Formula, Space group, Method, Mean atomic volume [Å^3/atom]
Cd2Ba, Imma, r2SCAN+rVV10, 31.0